Simulation summary

When Ag2Au3Zn2 (C2/m) is calculated with DFT (r2SCAN), the interband ε2 (0.5 eV) is 79, the interband ε2 (0.75 eV) is 60, the interband ε2 (1 eV) is 31, the interband ε2 (1.25 eV) is 18, the interband ε2 (1.5 eV) is 11 and the interband ε2 (2 eV) is 5.7.
We ran DFT (r2SCAN) on orthorhombic Cu2 Mg1 Se4 Sn1 (Pmn2$_1$, #31) and found that its energy above hull is 25 meV/atom, its cohesive energy is 3.47 eV/atom, its density is 5.06 g/cm³ and its formation energy with spin-orbit coupling is -0.608 eV/atom. Experimentally, Cu2 Mg1 Se4 Sn1 (tetragonal, I-42m) has a density of 5.188 g/cm³ (directly measured density).